Simulation summary

Formula	Space group	Theory	Result
Ag4In2Ga	P3m1	DFT (r2SCAN)	interband contribution to ε2 at 3 eV 6.0; interband contribution to ε2 at 5 eV 2.9
hexagonal InYLa	P63/mmc	DFT (r2SCAN)	interband contribution to ε2 at 3 eV 11; interband contribution to ε2 at 5 eV 5.7
Ba2Ag3ZnIn4	P-4m2	DFT (r2SCAN)	interband contribution to ε2 at 0.5 eV 65; interband contribution to ε2 at 0.75 eV 35; interband contribution to ε2 at 1 eV 35; interband contribution to ε2 at 1.25 eV 27; interband contribution to ε2 at 1.5 eV 24; interband contribution to ε2 at 2 eV 13
tetragonal Ga4Nb2Y	I4/mmm	DFT (r2SCAN)	interband contribution to ε2 at 0.5 eV 33; interband contribution to ε2 at 0.75 eV 38; interband contribution to ε2 at 1 eV 30; interband contribution to ε2 at 1.25 eV 24; interband contribution to ε2 at 1.5 eV 17; interband contribution to ε2 at 2 eV 17
NbW4Mo3	Pmmm	DFT (r2SCAN)	interband contribution to ε2 at 3 eV 23; interband contribution to ε2 at 5 eV 25
YMgZn4	P6/mmm	DFT (r2SCAN)	interband contribution to ε2 at 3 eV 15; interband contribution to ε2 at 5 eV 7.9
trigonal ordered Hf0.5Zr1.5InC	P3m1	DFT (r2SCAN)	interband contribution to ε2 at 0.5 eV 21; interband contribution to ε2 at 0.75 eV 22; interband contribution to ε2 at 1 eV 26; interband contribution to ε2 at 1.25 eV 18; interband contribution to ε2 at 1.5 eV 18; interband contribution to ε2 at 2 eV 18
orthorhombic Cd2Au2AgMgY3	Amm2	DFT (r2SCAN)	interband contribution to ε2 at 3 eV 7.4; interband contribution to ε2 at 5 eV 6.6